When a neutral Te vacancy (site 2 of 4) in GeBi4Te7 (P-3m1) (36-atom cell, from the pure elements) is calculated with PET-OMat-S (machine-learned potential) (remark: doubtful: it includes the strain energy of another functional's geometry), the defect formation energy is 1.77 eV.
We ran WC on CoMn(11$\bar{2}$0) (P$\bar{6}$m2) (4.9 Å film) (remark: doubtful) and found that its density of states within about 0.2 eV of the Fermi level is 1.934 states/eV per atom.
We ran PBE on PtIr(100) (C2/m) (9.0 Å film) and found that its work function is 5.55 eV.
When Ti$_{3}$Cd$_{2}$O$_{8}$ (R$\bar{3}$m) is calculated with PBEsol, the volume is 12.6 Å³ per atom.
When a sheet of FeCoO4 (P2/m) (2 layers) is calculated with optB88-vdW, the cleavage energy is 0.55 J/m².
We ran PBE+D3(BJ) on a two-dimensional structure of ZrTaS$_{4}$ (P2/m) (1 layer) and found that its density of states within about 0.2 eV of the Fermi level is 0.372 states/eV per atom.
We ran r2SCAN+D4 on a two-dimensional structure of Sb$_{2}$Te$_{3}$ (R$\bar{3}$m) (2 layers) and found that its ionization potential is 4.69 eV.
When AgLi (I4$_{1}$/amd) is calculated with revPBE (remark: doubtful: it includes the strain energy of another functional's geometry), the energy of formation is -0.22 eV per atom.